cubic EuCl2
functional: r2SCAN+rVV10
atomic volume: 27.3 Å^3/atom